Q: What does r2SCAN give for an O atom (bonded to 1 In, 1 Ga and 1 Zn; 3.95 Å from the defect) at an O vacancy (charge +2; the missing O was bonded to 3 In; nearest metals In at 2.4 Å, In at 2.6 Å, In at 2.9 Å, Zn at 3.1 Å and In at 4.0 Å) in amorphous InGaZnO$_{4}$ with a low mass density of 4.75 g cm⁻³ (remark: such values missed their lab check; a learned potential made the glass)?
A: The ¹⁷O quadrupole coupling constant (C_Q) is 5.88 MHz and the asymmetry parameter of the nuclear quadrupole interaction is 0.77.